Formula & Symmetry & System & experimental value & Theory & Remark & Result \\
\hline
Fe6Mn2PdPt & P4mm & - & - & DFT (r2SCAN) & - & mean density of states in a window of roughly ±0.2 eV centred on E_F 0.688 states/eV per atom; spin polarisation near the Fermi level -60.49 %; maximum local spin moment 3.574 μB \\
BrCa2N2 & C2/c & biaxial ε_∥ = -0.5%, (010) plane & - & v2-sregTM & doubtful: the average over energy may be far from the value at the Fermi level itself, and can even change the other way & mean density of states in a window of roughly ±0.2 eV centred on E_F 0.386 states/eV per atom \\
MgPd5Sn & P4/mmm & - & - & PBEsol+SOC & - & mean density of states in a window of roughly ±0.2 eV centred on E_F 0.611 states/eV per atom \\
WCu3 & Fm-3m & - & - & WC & - & mean density of states in a window of roughly ±0.2 eV centred on E_F 0.605 states/eV per atom; mean magnitude of the group velocity on the Fermi surface 3.373 10⁵ m/s \\
AgIn5 & Cmmm & biaxial ε_∥ = -0.8%, (100) plane & - & DFT-PBEsol & - & mean density of states in a window of roughly ±0.2 eV centred on E_F 0.422 states/eV per atom; strain energy per atom 0.684 meV per atom; mean biaxial stress (tension positive) -0.517 GPa \\
Ge2Mn2U & I4/mmm & biaxial ε_∥ = +3.6%, (001) plane & - & PBEsol+SOC & - & mean density of states in a window of roughly ±0.2 eV centred on E_F 1.937 states/eV per atom; maximum local spin moment 1.702 μB \\
CoCu2Ni & P-6m2 & - & - & DFT (LDA) & - & mean density of states in a window of roughly ±0.2 eV centred on E_F 0.972 states/eV per atom; spin polarisation near the Fermi level -49.39 %; maximum local spin moment 1.618 μB \\
Nb3Te2 & I4/mmm & +1.5% uniaxial strain along [110] & - & vdW-DF2 & - & mean density of states in a window of roughly ±0.2 eV centred on E_F 0.511 states/eV per atom \\
Au2IrLa4Rh3 & Cm & uniaxial [100] strain of +2.25%, laterally clamped & - & DFT-PBEsol & - & mean density of states in a window of roughly ±0.2 eV centred on E_F 0.677 states/eV per atom; strain energy per atom 4.257 meV per atom; tension-positive uniaxial stress 2.427 GPa \\
AgAu3Nb6 & Amm2 & - & - & DFT (LDA) & - & mean density of states in a window of roughly ±0.2 eV centred on E_F 0.736 states/eV per atom \\
Ni3Ag2Cu2 & I4mm & - & - & DFT-PBEsol & - & mean density of states in a window of roughly ±0.2 eV centred on E_F 0.938 states/eV per atom; spin polarisation near the Fermi level -40.57 %; maximum local spin moment 0.421 μB \\
CrPt6V & P4/mmm & biaxial ε_∥ = -0.75%, (001) plane & - & BEEF-vdW & - & mean density of states in a window of roughly ±0.2 eV centred on E_F 1.014 states/eV per atom; spin polarisation near the Fermi level 51.54 %; maximum local spin moment 3.154 μB; strain energy per atom 1.688 meV per atom; mean biaxial stress (tension positive) -2.335 GPa \\
B2 nickel monoaluminide & - & - & shear modulus = 71.5 GPa (B2, 298 K), Young's modulus = 206 GPa (B2), C11 = 204.6 GPa (single crystal), C12 = 143 GPa (B2, single crystal, 298 K) & DFT (r2SCAN) & - & mean density of states in a window of roughly ±0.2 eV centred on E_F 0.404 states/eV per atom; mean magnitude of the group velocity on the Fermi surface 7.497 10⁵ m/s; Voigt–Reuss–Hill shear modulus 84.03 GPa; E_Hill 218.8 GPa; C11 239.1 GPa; C12 156.8 GPa \\
Au4Ga3Bi3 & P3m1 & -1% biaxial strain in the (0001) plane & - & DFT (r2SCAN) & - & mean density of states in a window of roughly ±0.2 eV centred on E_F 0.410 states/eV per atom; strain energy per atom 1.387 meV per atom; mean biaxial stress (tension positive) -0.917 GPa \\
Al4CoNiW2 & P4mm & - & - & vdW-DF3-opt1 & - & mean density of states in a window of roughly ±0.2 eV centred on E_F 0.557 states/eV per atom \\
CrIr6Zr & P4/mmm & - & - & DFT-PBEsol & - & mean density of states in a window of roughly ±0.2 eV centred on E_F 0.677 states/eV per atom; spin polarisation near the Fermi level 23.75 %; maximum local spin moment 0.925 μB; magnetocrystalline anisotropy energy (positive for an easy axis) -0.176 meV per atom; magnetocrystalline anisotropy energy per unit volume (positive values favor an easy axis) -1.959 MJ/m³; m_L (most magnetic element) 0.016 μB \\
Bi2Hf6Zn & P-62m & - & - & hybrid DFT (HSE06) & - & mean density of states in a window of roughly ±0.2 eV centred on E_F 0.344 states/eV per atom \\
Cu4ScSn & F-43m & - & - & revTPSS & - & mean density of states in a window of roughly ±0.2 eV centred on E_F 0.671 states/eV per atom \\
LaCoPtSi2 & P4/nmm & spins ferromagnetic & - & DFT (LDA) & - & mean density of states in a window of roughly ±0.2 eV centred on E_F 0.615 states/eV per atom; spin polarisation near the Fermi level 10.90 %; maximum local spin moment 0.416 μB \\
GaPd3 & P63/mmc & at the lattice parameters of Pd3Al & - & DFT (r2SCAN) & - & mean density of states in a window of roughly ±0.2 eV centred on E_F 0.781 states/eV per atom \\
FeGaPd2 & P4/mmm & - & - & DFT (r2SCAN) & - & mean density of states in a window of roughly ±0.2 eV centred on E_F 0.746 states/eV per atom; mean magnitude of the group velocity on the Fermi surface 2.695 10⁵ m/s; spin polarisation near the Fermi level -69.19 %; maximum local spin moment 3.216 μB; m_L (most magnetic element) 0.043 μB \\
In2S4Sc & R-3m & - & - & rev-vdW-DF2 & - & mean density of states in a window of roughly ±0.2 eV centred on E_F 0.496 states/eV per atom \\
Al4Cu5 & I4/mmm & ε_[100] = -3%, uniaxial & - & hybrid DFT (HSE06) & - & mean density of states in a window of roughly ±0.2 eV centred on E_F 0.233 states/eV per atom \\
C2Nb2SiTa2 & R3m & biaxial ε_∥ = +2.4%, (0001) plane & - & vdW-DF2 & - & mean density of states in a window of roughly ±0.2 eV centred on E_F 0.526 states/eV per atom \\
FePt3 & I4/mmm & - & FePt3 (Cu3Au type, Pm-3m): ordered moment = 3.3 μB (for Fe, 0 K, saturation moment) & r2SCAN+SOC & - & mean density of states in a window of roughly ±0.2 eV centred on E_F 0.782 states/eV per atom; maximum local spin moment 3.387 μB; magnitude of the largest atomic orbital magnetic moment 0.076 μB \\
CoIrNiSi6 & Imm2 & - & - & DFT-PBEsol & - & mean density of states in a window of roughly ±0.2 eV centred on E_F 0.277 states/eV per atom \\
MoWSe6 & P4mm & - & - & LAK & doubtful & mean density of states in a window of roughly ±0.2 eV centred on E_F 0.275 states/eV per atom \\
TaNbPd & P4/nmm & -4.5% biaxial strain in the (001) plane & - & WC & - & mean density of states in a window of roughly ±0.2 eV centred on E_F 0.727 states/eV per atom \\
Al4NP2Sb & Amm2 & - & - & LAK & - & mean density of states in a window of roughly ±0.2 eV centred on E_F 0.111 states/eV per atom \\
C2CuN2Se2 & C2/m & - & - & r2SCAN+D4 & - & mean density of states in a window of roughly ±0.2 eV centred on E_F 0.223 states/eV per atom; spin polarisation near the Fermi level -16.10 %; maximum local spin moment 0.243 μB \\
eta-AuSn4 & Ccce & - & - & DFT-PBEsol & - & mean density of states in a window of roughly ±0.2 eV centred on E_F 0.442 states/eV per atom \\
AlGa6Mg & P4/mmm & under 10 GPa pressure & - & DFT (r2SCAN) & - & mean density of states in a window of roughly ±0.2 eV centred on E_F 0.326 states/eV per atom \\